Calculated properties

Sr6Ge5N2 (space group Pmmn) | r2SCAN meta-GGA | surface energy of the most stable facet and termination: 0.72 J/m² | Φ (lowest-energy face, lowest-energy termination): 2.97 eV
W$_{4}$CoSi (space group P4/mcc), element: Si | r2SCAN meta-GGA | surface energy of the most stable facet and termination: 2.09 J/m² | Φ (lowest-energy face, lowest-energy termination): 4.29 eV | top-view Si coverage of the most stable facet: 53 %
Ba2Mg14Pt8Cu21 (space group P-3m1) | r2SCAN meta-GGA | surface energy of the most stable facet and termination: 0.14 J/m² | Φ (lowest-energy face, lowest-energy termination): 1.87 eV
Sc3SiB6 (space group Pmma), element: Si | r2SCAN meta-GGA | surface energy of the most stable facet and termination: 0.76 J/m² | Φ (lowest-energy face, lowest-energy termination): 5.06 eV | top-view Si coverage of the most stable facet: 94 %